First-principles data

r2SCAN meta-GGA predicts that ordered Sr$_{0.5}$Ca$_{0.5}$Sn (space group P4/mmm) has a 400–700 nm absorption cross section per volume of a sphere in water in the small-particle limit of 27 μm²/μm³ and a 700–1350 nm absorption cross section per volume of a sphere in water in the small-particle limit of 4.5 μm²/μm³.
r2SCAN meta-GGA gives SrPd$_{2}$Ag$_{3}$ (space group P6/mmm) a 400–700 nm absorption cross section per volume of a sphere in water in the small-particle limit of 27 μm²/μm³ and a 700–1350 nm absorption cross section per volume of a sphere in water in the small-particle limit of 7.2 μm²/μm³.